* Ge2N2O (Cc): WC mean electron mass 0.33 electron masses
* Zr3Ge3N8 (R3), +2% biaxial strain in the (0001) plane: GLLB-SC mean electron mass 0.70 electron masses